DFT results

Ca2PtAuN (P4/mmm) (keeping the Ca2NiAuN lattice) was studied in PBEsol, where its density of states within about 0.2 eV of the Fermi level equals 0.303 states/eV per atom, its Drude plasma energy (mean over directions) equals 5.230 eV, its Drude plasma energy (in the basal plane) equals 4.311 eV, its Drude plasma energy (along c) equals 6.701 eV, its resistivity times mean free path, ρλ (mean over directions) equals 13.96 10⁻¹⁶ Ω m² and its resistivity times mean free path, ρλ (in the basal plane) equals 20.03 10⁻¹⁶ Ω m².
Within r2SCAN, VPt (P4/mmm) is found to have a density of states within about 0.2 eV of the Fermi level of 0.623 states/eV per atom and a mean Fermi velocity of 4.926 10⁵ m/s.
TiAgInSn (Pmmm) (keeping the ZrAgInSn lattice) was studied in vdW-DF-cx, where its density of states within about 0.2 eV of the Fermi level equals 0.551 states/eV per atom and its mean Fermi velocity equals 4.191 10⁵ m/s.
Within LDA (VWN), L11 PtCu (R-3m) (ε_biax = +3% in the (11-20) plane) is found to have a density of states within about 0.2 eV of the Fermi level of 0.449 states/eV per atom and a mean Fermi velocity of 7.272 10⁵ m/s.
TiIrAuCu (Pmmm) (keeping the TiIrRhCu lattice) was studied in PBEsol, where its density of states within about 0.2 eV of the Fermi level equals 0.709 states/eV per atom, its mean Fermi velocity equals 3.060 10⁵ m/s, its Drude plasma energy (mean over directions) equals 4.074 eV and its resistivity times mean free path, ρλ (mean over directions) equals 11.30 10⁻¹⁶ Ω m².
Within HSE06, Y2ZrZn (P4mm) is found to have a density of states within about 0.2 eV of the Fermi level of 1.090 states/eV per atom and a mean Fermi velocity of 2.210 10⁵ m/s.
Within HSE06, indium antimony telluride (Immm) (at p = 2 GPa) is found to have a density of states within about 0.2 eV of the Fermi level of 0.245 states/eV per atom.
Within PBEsol, IrNi2InB (P4/mmm) is found to have a density of states within about 0.2 eV of the Fermi level of 0.520 states/eV per atom, a shear modulus (Hill average) of 60.03 GPa, a Young's modulus (Hill average) of 164.4 GPa, an elastic constant C11 of 344.7 GPa, an elastic constant C12 of 146.8 GPa and an elastic constant C13 of 110.6 GPa.
Within N12, V2In (I4/mmm) (ε_biax = -2% in the (001) plane) is found to have a density of states within about 0.2 eV of the Fermi level of 0.690 states/eV per atom, a mean Fermi velocity of 3.569 10⁵ m/s, an energy relative to the unstrained cell of 10.61 meV/atom and a mean in-plane stress, positive in tension of -5.418 GPa.
Within vdW-DF3-opt2, ordered Hg0.5Zn0.5SnBi2 (I-4) is found to have a density of states within about 0.2 eV of the Fermi level of 0.153 states/eV per atom.
TaTiMo2 (C2/m) (keeping the TaWMo2 lattice) was studied in BEEF-vdW, where its density of states within about 0.2 eV of the Fermi level equals 1.233 states/eV per atom and its mean Fermi velocity equals 4.210 10⁵ m/s.
LuCuNO (P4/mmm) was studied in vdW-DF2, where its density of states within about 0.2 eV of the Fermi level equals 0.492 states/eV per atom and its mean Fermi velocity equals 3.650 10⁵ m/s.
Within LDA, MgHg4O5 (I4/m) (on the lattice of MgCd4O5) is found to have a density of states within about 0.2 eV of the Fermi level of 0.255 states/eV per atom.
Within HSE06, TiGaSb (P4/nmm) is found to have a density of states within about 0.2 eV of the Fermi level of 0.669 states/eV per atom.
CsCl-type ruthenium monoaluminide was studied in r2SCAN-L, where its density of states within about 0.2 eV of the Fermi level equals 0.801 states/eV per atom, its mean Fermi velocity equals 5.483 10⁵ m/s, its Drude plasma energy (mean over directions) equals 7.716 eV and its resistivity times mean free path, ρλ (mean over directions) equals 5.610 10⁻¹⁶ Ω m².
Within HSE06, Al4Se3S2 (C2/m) (keeping the In4Se3S2 lattice) is found to have a density of states within about 0.2 eV of the Fermi level of 0.246 states/eV per atom.